Simulation summary

Q: What does GGA-PBEsol give for the (001) surface of Ta3GeSi5 (C2) (6.6 Å film)?
A: The theoretical band gap is 0.00 eV.

Q: What does rVV10 give for Cl at the S position (site 2 of 4) in Mo3 S8 Zr1 (Imm2) (1 out of 16)?
A: The density of states within about 0.4 eV of the Fermi level is 0.281 states/eV per atom.

Q: What does r²SCAN give for Mo at the Zn position in hexagonal ZnSe (1 out of 18) (remark: doubtful: a missing or small moment may come from starting with too little spin, or none)?
A: The substitution energy is 3.87 eV.

Q: What does TM give for the (11-20) surface of Mg2Cd3Se3Te2 (R3m) (4.4 Å film)?
A: The electron affinity is 3.38 eV.